Computed values

With r²SCAN, we obtain for HgCu₂BrCl₂I [P1, No. 1] ((001) in-plane biaxial strain of +1.6%) a lowest optical phonon at the zone centre (negative if imaginary) of 27.42 cm⁻¹.
With HSE, we obtain for Pt₂Mo [I4/mmm, No. 139] a calculated band gap of 0.00 eV.